DFT results

| Compound | Symmetry | Functional | e-ph resistivity at 300 K (I ∥ ab) [μΩ·cm] | Phonon-limited electrical resistivity ρ_c at 300 K [μΩ·cm] | Electron-phonon interaction constant lambda | Electron mean free path at 300 K [nm] |
|---|---|---|---|---|---|---|
| CdSc₃Zn₂ | P4/mmm | r²SCAN | 26.27 | 27.12 | 0.304 | 5.066 |